ThNi₂ in Fd3̄m, Pt_Ni, substitution level 1/16 by DFT-r2SCAN => substitution energy -1.34 eV
La₂Sn in P6₃/mmc by DFT-PBEsol (remark: doubtful: it includes the strain energy of another functional's geometry) => heat of formation -0.62 eV per atom